Computed values

* Cr3GaC2 (10-10) [P63/mmc]: DFT-r2SCAN work function 4.4 eV